Computed values

r²SCAN with half a core hole gives an O atom (neighbours Ga at 1.92 Å (which has 5 O), In at 2.04 Å (5 O), In at 2.13 Å (5 O)) in amorphous indium-gallium oxide (2:1 In:Ga) (defect-free, melt-quenched sample 3, broadened by 1 eV, energy scale aligned to the experimental peak of ZnO) (remark: not checked against measurements; a learned potential made the glass) an absolute height of the 1st of 5 peaks in the oxygen K-edge absorption spectrum of 0.79 Mb, an O K-edge XAS peak cross-section (peak 2 of 5) of 0.86 Mb, an absolute height of the 3rd of 5 oxygen K-edge absorption peaks of 0.89 Mb, a σ$_{peak}$ (O K-edge, peak 4 of 5) of 0.69 Mb and a σ$_{peak}$ (O K-edge, peak 5 of 5) of 0.56 Mb. r²SCAN with a full core hole gives an O atom (neighbours Ga at 1.85 Å (which has 4 O), Zn at 1.99 Å (4 O), In at 2.04 Å (5 O)) in low-density amorphous InGaZnO$_{4}$ (4.75 g/cm³) (defect-free, melt-quenched sample 6, broadened by 1 eV, energy scale aligned to the experimental peak of ZnO) (remark: not checked against measurements; a learned potential made the glass) an absolute height of the 1st of 4 peaks in the oxygen K-edge absorption spectrum of 1.04 Mb, an O K-edge XAS peak cross-section (peak 2 of 4) of 0.77 Mb, an absolute height of the 3rd of 4 oxygen K-edge absorption peaks of 0.39 Mb and a σ$_{peak}$ (O K-edge, peak 4 of 4) of 0.45 Mb.